Simulation summary

Task: estimate the PBEsol result for ZnBe3Se4 in No. 215 (remark: without LO-TO splitting).
Answer: ω_max(Γ) 556 cm-1

Task: estimate the PBEsol result for ordered Zn0.75Cd0.25Sn2 in No. 221 (remark: doubtful: differences from other cells or methods may come from unequal k-meshes, smearings or other settings).
Answer: lowest q = 0 optical phonon frequency ν_opt (minus sign if imaginary) 46.08 cm-1